DFT results

CaLa3Pd2Zn4 (space group C2) / GGA-PBEsol / electronic density of states near the Fermi level (within about 0.4 eV): 0.660 states/eV per atom / G_Hill: 27.22 GPa / E_Hill: 71.84 GPa / highest phonon frequency at q = 0 for the cell used in the calculation: 243.0 cm^-1 / excess enthalpy over a mechanical mixture of Immm Ca2PdZn2 and Immm La2PdZn2: 6.925 meV per atom / Hill-averaged Poisson ratio: 0.319
Sn2PbGeSe8 (space group P2/m) / HSE03 / electronic density of states near the Fermi level (within about 0.4 eV): 0.431 states/eV per atom